Q: What does r²SCAN+rVV10//rev-vdW-DF2 give for the reaction of adsorbed NH3 with adsorbed I to form adsorbed NH2 and adsorbed HI on the Si-terminated (111) facet of CoSi2 (remark: not checked against measurements)?
A: The reaction energy for separately adsorbed reactants and products is 1.28 eV.